First-principles data

TASK run on missing O atom near the interface of amorphous Al₂O₃ with amorphous InGaZnO₄, at a depth of 2.5 Å in amorphous InGaZnO₄ from interface 2 (remark: one site in one model; one charge is only metastable; the defect moves or rebonds away from this site; a lower state of another sort isn't counted; a nearby site is lower; a lower structure may be missing; the same calculation in HSE06 missed its lab check) finished: (+2/+1) charge transition level above the VBM of amorphous InGaZnO₄ = 3.82 eV
TASK run on Ga replacing Si near the interface of an amorphous SiO₂ layer on amorphous InGaZnO₄, distance to interface 2 = 0.3 Å, in a-SiO₂, O coordination number 4 (remark: one site in one model; one charge is only metastable; involves a charge at which the stack's own anions bond to each other; the same calculation in HSE06 missed its lab check) finished: (+1/0) charge transition level above the VBM of amorphous InGaZnO₄ = -0.90 eV
HSE06 run on O_i point defect near the interface of a-HfO₂ on a-InGaZnO₄, 1.1 Å into the amorphous HfO2 from interface 2, bonded to 1 Hf + 1 O + 1 Zn at charge +2, bonded to 3 Hf at charge -2 (remark: one site in one model; its depth differs with its charge; this method missed its lab check) finished: (+2/0) charge transition level above the VBM of amorphous InGaZnO₄ = 1.18 eV, conduction band minimum of amorphous InGaZnO₄ minus the (+2/0) charge transition level = 1.44 eV, (+2/0) charge transition level above the VBM of amorphous HfO₂ = 0.68 eV, conduction band minimum of amorphous HfO₂ minus the (+2/0) charge transition level = 4.87 eV